DFT results

1. CH2C(CH2)NH–NiSi(010) adsorption system (nickel/silicon surface termination, Miller indices in the b < a < c setting): optB88-vdW//rev-vdW-DF2 (remark: the same calculation in rev-vdW-DF2 missed its lab check) E_f [CH4(g)/NH3(g)/H2(g) reference] 1.65 eV
2. monoclinic InGaZnO4 in P2/m, monoclinic, Li_Zn, with its cations ordered, net spin 1 μB at charge 0 and 0 μB at charge -1: HSE06 + one-dimensional multiphonon theory (remark: the carrier changes its orbital on the way; such values missed their lab check badly, and real capture can be far faster) direct nonradiative multiphonon electron capture cross section at T = 300 K, initial charge state 0 1.3e-19 cm², direct nonradiative multiphonon electron capture cross section at T = 150 K, initial charge state 0 2e-20 cm², direct nonradiative multiphonon electron capture cross section at T = 450 K, initial charge state 0 5.7e-19 cm², Cn (300 K, direct multiphonon capture, defect charge q = 0 before capture) 3.1e-12 cm³/s, Eσ for electron capture near 300 K, initial charge state q = 0 0.09 eV
3. bare Ru(0001) slab, reaction IMe → C5H7N2* + H* (by C-H scission; IMe = 1,3-dimethylimidazol-2-ylidene), 1.01 nm² cell, gas at 10 Pa: transition-state theory on rev-vdW-DF2//r2SCAN+rVV10 (remark: this method missed its lab check on sticking probabilities; assumes that the H is carried off) log10 of the site-normalised net rate (s⁻¹) at 150 °C, parallel reactions not considered 4.4, log10 of the site-normalised net rate (s⁻¹) at 250 °C, parallel reactions not considered 4.4, log10 of the site-normalised net rate (s⁻¹) at 350 °C, parallel reactions not considered 4.3, log10 of the site-normalised net rate (s⁻¹) at 450 °C, parallel reactions not considered 4.3
4. gaseous In(O2CH)2, name: bis(formato)indium: binary-encounter-Bethe (BEB) theory on Hartree-Fock orbitals with an ωB97M-V threshold (remark: not checked against measurements) total electron-impact ionization cross section Q_ion(10 eV) 0.134 Å², total electron-impact ionization cross section Q_ion(12 eV) 0.330 Å², total electron-impact ionization cross section Q_ion(15 eV) 0.997 Å², total electron-impact ionization cross section Q_ion(20 eV) 2.84 Å², total electron-impact ionization cross section Q_ion(30 eV) 6.36 Å², total electron-impact ionization cross section Q_ion(50 eV) 10.2 Å²